Formula, Symmetry, System, Method, Remark, Top optical phonon [cm⁻¹]
Ga3AlN2P2, Cmm2, -, PET-OMAD-S (machine-learned potential), without LO-TO splitting, 549
MnCrB2, #38, -, PBEsol, without LO-TO splitting, 790
Rb2InScS4, #10, same cell size and shape as Rb2YScS4, PBEsol, without LO-TO splitting, 286
Cs2OsO2Cl4, C2/m, -, SevenNet-l3i5+D3(BJ) (machine-learned potential), without LO-TO splitting, 975
Zn3SeTe2, #25, -, PET-MAD-S 1.6 (machine-learned potential), without LO-TO splitting, 216
HfIrSn, #216, -, vdW-DF3-opt1, without LO-TO splitting, 157
LiCuGa2O4, #187, -, r2SCAN, without LO-TO splitting, 905
HfFeGa5, #123, -, PET-OMat-S (machine-learned potential), without LO-TO splitting, 290
Ba2PbSnSe3S, Pm, +1% uniaxial strain along [001], PET-OMat-S (machine-learned potential), without LO-TO splitting, 184
TiNi2In, #225, -, HSE06, without LO-TO splitting, 223
Pb2Zn3CdO6, #5, -, HSE06, without LO-TO splitting, 591
BaIn2TeSe3, #5, under biaxial strain of -3% in the (100) plane, r2SCAN, without LO-TO splitting, 232
Sc2C, #164, under biaxial strain of -1% in the (0001) plane, WC, without LO-TO splitting, 488
Al2SSe2, #9, under biaxial strain of +2% in the (010) plane, r2SCAN, without LO-TO splitting, 488
Ca2SiSe5, Cm, -, PBEsol, without LO-TO splitting, 468
NbIrTiAl, #216, -, HSE06, not the ground state; without LO-TO splitting, 318
Sc2InAlN4, P3m1, -, PBEsol, without LO-TO splitting, 720
PbGe5, #156, -, LDA, without LO-TO splitting, 275
HgSnSe, #67, -, r2SCAN+rVV10, without LO-TO splitting, 147
TaTe2, P63/mmc, on the lattice of VTe2, r2SCAN+rVV10, without LO-TO splitting, 226
TiAl3-type VPd3, -, "under biaxial strain of +2% in the (001) plane, other dimensions fixed", MEAM (force field), without LO-TO splitting, 245
ScCu4ZnAl2, #123, -, PBEsol, without LO-TO splitting, 320
Ta2V3, #69, -, MACE-MPA-0 (machine-learned potential), without LO-TO splitting, 265
Ag2TlPO4, #121, -, HSE06, without LO-TO splitting, 979
LaRh2Si2C, #139, same cell size and shape as LaRh2Si2N, r2SCAN, without LO-TO splitting, 1124
Sc2Te3, C2/c, -, r2SCAN, without LO-TO splitting, 259
W2CoIr3, R-3m, -, PBEsol, not the ground state; without LO-TO splitting, 380
CaN2Cl2, #12, "under biaxial strain of +2.4% in the (001) plane, other dimensions fixed", r2SCAN+D3(BJ), without LO-TO splitting, 2411
TiSi4C5, #119, -, PBEsol, without LO-TO splitting, 879
TiSe, #194, -, PBEsol, without LO-TO splitting, 266
CdHgS2, #5, under biaxial strain of +2.4% in the (010) plane, PBEsol, without LO-TO splitting, 318
Pd4AuSn, C2/m, "+1.5% uniaxial strain along [001], other dimensions held", r2SCAN, without LO-TO splitting, 190